- amorphous GeSe2, reaction Se-Se + CH3OH → Se-OCH3 + H-Se of one molecule with one Se-Se bond, at one 2.36 Å bond picked for a low transition state, with the attacked Se bonded to 1 Ge and 1 Se, and the leaving Se to 1 Se and 1 Ge at an angle of 101° to the bond, at the transition state: r²SCAN+rVV10 (remark: a learned potential made the glass; a higher saddle may lie on the way) Bader charge of the attacked Se 0.18 e, Bader charge of the leaving Se -0.55 e, Bader charge of the molecule's O -1.04 e, Bader charge of the transferred H 0.43 e